First-principles data

r2SCAN on HSE06 geometries gives an yttrium-on-tin substitution (Y_Sn) in rutile tin(IV) oxide (charge +1, spin 1, about C2v symmetry, nucleus: Sn with 6 O at 2.06 to 2.07 Å, 3.7 Å from the atom with the most spin, mean of 2 alike) (remark: the isotropic part lacks core polarization) a Fermi contact term of the ¹¹⁹Sn hyperfine interaction of 12.0 MHz and an anisotropic ¹¹⁹Sn hyperfine coupling constant b (A∥ = a + 2b) of -0.22 MHz.

DD-PBE0 on HSE06 geometries predicts that a tin-on-hafnium substitution next to a tin-on-hafnium substitution (Sn_Hf–Sn_Hf) in monoclinic hafnium(IV) oxide (P21/c, no. 14) (charge +1, spin 1/2, about C1 symmetry, nucleus: Sn with 6 O at 2.03 to 2.20 Å, part of the defect, 3.88 Å from the atom with the most spin) (remark: the isotropic part lacks core polarization) has a Fermi contact term of the ¹¹⁹Sn hyperfine interaction of 18.0 MHz and an anisotropic ¹¹⁹Sn hyperfine coupling constant b (A∥ = a + 2b) of 0.45 MHz.